Simulation summary

At the r2SCAN level, Sr2Ag3Ga (space group Pmm2) shows a T_vis of a 10 nm film of 39 %.